Simulation summary

Calculations on Ga2AlPAs2 (P3m1) (+0.75% biaxial strain in the (0001) plane) with DFT-r2SCAN yield a computed energy gap of 1.47 eV. Calculations on ScZrBi (P4/nmm) with DFT-HSE06 yield a computed energy gap of 0.00 eV. Calculations on trigonal ordered In0.5Ga0.5S0.75Te0.25 (P3m1) with HSE06+D3(BJ) yield a computed energy gap of 1.12 eV. With DFT-HSE06, we obtain for tetragonal NaSrP (P4/nmm) a computed energy gap of 0.87 eV. With DFT-HSE06, we obtain for orthorhombic ordered GaP0.8Sb0.2 (Imm2) (+0.5% biaxial strain in the (100) plane) a computed energy gap of 1.33 eV. With DFT (LDA), we obtain for tetragonal ordered Cs0.5K0.5MgAs (P4mm) a computed energy gap of 1.12 eV. With mBEEF, we obtain for tetragonal Co2NbSi2 (I4/mmm) (+0.8% biaxial strain in the (100) plane) a computed energy gap of 0.00 eV. Calculations on CsPSSe2 (Immm) (+1.6% uniaxial strain along [100]) with DFT-HSE06 yield a computed energy gap of 2.45 eV. Calculations on cubic PtRhAl2 (Fm-3m) with TM yield a computed energy gap of 0.00 eV. With DFT-HSE06, we obtain for MnCr2Se4 (P-1) (-2% biaxial strain in the (001) plane) a computed energy gap of 1.04 eV. With evGW0@r2SCAN, we obtain for rhombohedral SrPbS2 (R-3m) a computed energy gap of 2.72 eV. With DFT-HSE06, we obtain for Rb2LaBiTe2S2 (P2/m) a computed energy gap of 2.52 eV. Calculations on ScInAl2N4 (C2/m) (+1% biaxial strain in the (001) plane) with TPSSh yield a computed energy gap of 2.71 eV. With DFT-PBEsol, we obtain for zincblende beryllium selenide (+1.5% biaxial strain in the (001) plane) a computed energy gap of 2.28 eV. Experimentally, unstrained BeSe (F-43m) has a band gap of 4.2 eV. Calculations on tetragonal Cs2Na2SeIBr (I4mm) with PBEsol0 yield a computed energy gap of 3.82 eV. With DFT-HSE06, we obtain for rhombohedral K2LaTlI6 (R3) (on the lattice of K2YTlI6) a computed energy gap of 3.88 eV.